## the reaction Ru(C6H6)* → Ru* + C6H6* on Al/Ru-terminated RuAl(110)
harmonic transition-state theory on rev-vdW-DF2 results
remark: this method missed its lab check on barriers
log10 of the forward rate constant in s⁻¹ (200 °C): 1.5
log10 of the forward rate constant in s⁻¹ (300 °C): 3.3
log10 of the forward rate constant in s⁻¹ (400 °C): 4.5
log10 of the backward rate constant in s⁻¹ (300 °C, per site at unit coverages): 8.6

## (101) face of α-cristobalite (SiO₂) bearing 4.9 single silanols (≡Si–OH) per square nanometre, reaction O-H* + BCl3 + pyridine → O-BCl2* + pyridine·HCl (first ligand exchange), periodic cell with a 1.63 nm² cross section
r²SCAN+rVV10 results
zero-point correction to the co-adsorption energy of both molecules before reaction: 0.12 eV
zero-point correction to the reaction energy (from the separated reactants to the separated products): -0.04 eV

## amorphous In-Zn oxide (In:Zn = 1:2), In atom (bonded to 5 O; 2.86 Å from the defect) at an O vacancy (charge +2; the missing O was bonded to 1 In and 3 Zn; nearest metals Zn at 2.0 Å, Zn at 2.1 Å, Zn at 2.5 Å, In at 2.8 Å and In at 2.9 Å)
r2SCAN results
remark: such values missed their lab check, which had only other elements; a learned potential made the glass; includes a lasting rearrangement of the glass; the sign means little, as η is near 1
quadrupole coupling C_Q of ¹¹⁵In: -161 MHz
field-gradient asymmetry η: 0.93

## PtAl₂ in Fm-3m, Sc_Pt center
optB86b-vdW on r²SCAN geometries results
remark: not checked against measurements
solution energy (against bulk Sc and bulk Pt): 4.00 eV

## Si dangling bond (backed by three O) with P in place of the Si near the interface of SiO2 on Si0.5Ge0.5(001) strained to Si, in the amorphous SiO₂, 3.2 Å away from interface 2
r2SCAN results
remark: one site in one model; not checked against measurements
passivation reaction energy (negative if exothermic) exchanging atoms with black P and Si (Fermi level at mid-gap of Si0.5Ge0.5): 1.07 eV

## WC in P-6m2, Znᵢ center
PBEsol on r²SCAN geometries results
remark: not checked against measurements
solution energy (against bulk Zn): 7.35 eV

## indium zinc oxide (amorphous, 1 In per 5 Zn), O atom (of a hydroxyl; neighbours Zn at 1.95 Å (which has 4 O), Zn at 2.07 Å (4 O), Zn at 2.17 Å (4 O); H at 1.011 Å; 1.01 Å from the defect) at interstitial H (charge +1; as a hydroxyl; nearest metals Zn at 2.3 Å, Zn at 2.4 Å, Zn at 2.8 Å, Zn at 2.8 Å and Zn at 2.8 Å)
r2SCAN results
remark: not checked against measurements; a learned potential made the glass; without the cell's charged background, about 0.2 eV higher per unit of positive charge; with the core hole its sign may differ
initial-state O 1s binding-energy shift (relative to its element's mean in the defect-free film): 0.81 eV
initial-state O 1s binding-energy shift (relative to the same atom without the defect): 0.83 eV

## Ge(100)-(2×1), with one H on each dimer atom, etch step (*Ge)GeF3 + HF(g) + NH3(g) → *GeH + GeF4(g) + NH3(g) (HF breaking the last Ge-Ge back bond, with NH3 as the proton's relay; once the site has reacted with 2 HF), 1.28 nm² cell
rev-vdW-DF2//r²SCAN+rVV10 results
remark: r2SCAN+rVV10 missed its lab check on barriers; a higher saddle may lie on the way; the saddle covers only part of the step
activation barrier (from the adsorbed state): 1.54 eV
transition-state energy (relative to the separated reactants): 0.37 eV
overall barrier (largest rise from any state to a later one, desorption included): 1.74 eV

## NiSi in Pnma, H-O pair, with H interstitial and O substituting off-center for Ni,, MnP-type, 96 sites, 2.32 Å separation, no host atom shared as a neighbour, H surrounded by 2 Ni and 1 Si, O by 3 Si
r2SCAN results
change in the relaxation volume on pairing: 0.0 Å³
largest displacement of a host atom: 0.31 Å
Bader charge of H: -0.37 e
shortest H-Ni distance: 1.61 Å
Bader charge of O: -1.72 e
shortest O-Si distance: 1.74 Å

## amorphous Al3O3N, reaction Al-O + HBr → Al-Br + H-O of one molecule with one Al-O bond, at one 1.84 Å bond picked as typical, with the attacked Al bonded to 4 O and 1 N, and the leaving O to 3 Al at angles of 95° and 122° to the bond
r²SCAN+rVV10 results
remark: not checked against measurements; a learned potential made the glass; other bonds change too; the search is unsure in glasses with a metal
energy of the molecule beside the bond before it reacts (relative to the free gas and the empty glass): 3.88 eV

## N on O's site near the interface of Al2O3 on GaN(0001), 4.6 Å into the amorphous Al2O3 from interface 2, the N face, (000-1), of GaN against Al2O3, at a site bonded to 3 Al
HSE06 results
remark: one site in one model; this method missed its lab check
isotropic N-14 hyperfine coupling of the atom with the most spin (charge state 0): 26.9 MHz

## amorphous HfO₂ surface model (OH coverage = 6.7 nm⁻²), band of the bend of OH bonded to two Hf (the 3rd highest in wavenumber of 4 such; one mode per cell) at the reacting site before the step O-H* + HfCl4 → O-HfCl3* + HCl, lateral cell size 1.2 nm²
rev-vdW-DF2 results
remark: such values missed their lab check in r2SCAN+rVV10; one small patch, and a learned potential made the glass
harmonic wavenumber: 740 cm-1

## a-Hf₀.₅Zr₀.₅O₂/a-SiO₂ stack, Zr atom (bonded to 6 O at 2.05 to 2.38 Å; 2.1 Å from the defect's centre; 4.9 Å into the amorphous Hf0.5Zr0.5O2 from the other interface) at an O vacancy (charge -2; 5.6 Å into the amorphous Hf0.5Zr0.5O2 from the interface) in a stack
HSE06 ΔSCF results
remark: atoms' shifts narrowly missed their lab check; one small model of the interface; includes a wider rearrangement of the stack
core-level Zr 3d binding-energy shift (relative to the mean line inside the amorphous Hf0.5Zr0.5O2 without the defect): -2.48 eV

## gaseous Co(vtms)(CO)2(NO), name: dicarbonyl(nitrosyl)(vinyltrimethylsilane)cobalt
r²SCAN-D4//ωB97X-D3(BJ) results
remark: not checked against measurements
vertical ionization energy: 7.97 eV
adiabatic ionization energy: 7.76 eV
adiabatic electron affinity: 1.24 eV
anion vertical detachment energy: 2.00 eV

## bond cleavage in CH₃CH(CH₃)OH* to yield CH₃C(CH₃)OH* and H* on Rh(111) with an acetylacetonate adlayer of 1.9 ligands nm⁻², 1.57 nm² cell, acac: acetylacetonate
RPBE//rev-vdW-DF2 results
remark: the barrier may be too high, as the path starts above the reactants' lowest state; the reactant is unbound in this method, so this means little
activation barrier from the adsorbed reactant: 1.38 eV

## wurtzite AlN alloyed with Zn and Hf at 8.33% and 8.33% of the cation sites, respectively, (0001) film, biaxial strain ε = -1%, one quasi-random cation arrangement in an Al₄₀Zn₄Hf₄N₄₈ cell
r²SCAN+rVV10 results
remark: the same calculation in HSE06 missed its lab check
calculated band gap (counting any defect levels): 2.92 eV

## the aqueous equilibrium [VO(C2HO4)(OH)(H2O)2]⁺ + C2H2O4 ⇌ [VO(C2HO4)(C2H2O4)(OH)(H2O)2]⁺, ligand, in any protonation state: oxalate
ωB97M-V/SMD//B3LYP-D4 with no outer waters results
remark: not checked against measurements, and ωB97M-V/SMD's mean absolute error on binding constants is 9.3 log units
log10 of the equilibrium constant at 25 °C: -3.7
standard Gibbs energy of reaction at 25 °C: 20.9 kJ/mol

## initially bare Ir(100), after adsorbing 0.9 F per nm², reaction F(g) → F(surface), 1.18 nm² cell
rev-vdW-DF2//r²SCAN+rVV10 results
remark: r2SCAN+rVV10 missed its lab check
mean reaction energy (from zero up to this coverage): -3.87 eV

## amorphous In-Ga-Zn-O (In:Ga:Zn = 2:3:1), Ga atom (with a share of the trapped electrons; neighbours O at 1.87, 1.89 and 1.93 Å; nearest metal In at 2.69 Å; 1.6 Å from the defect) at an O vacancy (charge 0; the missing O was bonded to 1 In and 2 Ga; nearest metals Ga at 1.6 Å, In at 1.7 Å, Ga at 2.8 Å, Ga at 3.2 Å and Ga at 3.6 Å)
r²SCAN ΔSCF results
remark: not checked against measurements; a learned potential made the glass; includes a lasting rearrangement of the glass
core-level Ga 2p binding-energy shift (relative to its element's mean in the defect-free film): -0.30 eV

## ordered GeSe₀.₇₅S₀.₂₅ in P-1, Oᵢ center, alloy with an ordered atomic arrangement
DD-RSH-CAM results
distance from the O atom to its nearest neighbour, Ge (charge 0): 1.72 Å
distance from the O atom to its nearest neighbour, Ge (charge -2): 1.92 Å

## thermal ALD of Al3Sc on Al/Sc-terminated Al3Sc(111) from Sc(MeCp)3, then AlH(CH3)2, doses: 10 Pa for 2 s then 100 Pa for 10 s, with 5 s purges
a mean-field microkinetic model on rev-vdW-DF2 (worse than guessing on published processes) results
remark: this model missed its lab check; growth from the precursor alone may be false; the precursor already loosens a ligand as it lands; the model has no sink for the precursor's carbon, so any that stays limits growth; the cycles deposit an excess of the co-reactant's metal, with solid C favoured; the co-reactant alone keeps depositing its own metal
net Sc growth per cycle (400 °C): 0.00 atoms/nm²

## ordered Mg₀.₁₂₅Zn₀.₈₇₅Se in F-43m, Pt_Mg center, alloy with an ordered atomic arrangement
r²SCAN with HSE06 band edges results
remark: spin-orbit coupling matters here, and is left out; less sure for a partly filled d or f shell; the host's gap may be too narrow
transition level above valence band (+1/0): 0.84 eV
transition level below conduction band (+1/0): 1.65 eV
transition level above valence band (0/-1): 1.80 eV
transition level below conduction band (0/-1): 0.70 eV

## unsupported 7-cation-layer slab model of the (0001) surface of α-Al₂O₃ (corundum, R-3c), surface-doped with 1 Ga for Al per 78 Å² cell (outermost cation layer), 2×2, clean, cell for indices 4.8 × 4.8 × 13.0 Å
LDA on r²SCAN+rVV10 geometries results
remark: not checked against measurements
solution energy (taking up β-Ga2O3 and giving off corundum): -0.533 eV per Ga
change on doping in the vacuum-level step (face near the dopants minus far face): -0.01 eV

## Zr migration along the Σ5 (210)[001] symmetric tilt grain boundary in fcc Al
r2SCAN results
remark: this method missed its lab check
activation energy including any defect formation (along [001]): 1.57 eV
activation energy including any defect formation (along [1-20]): 1.80 eV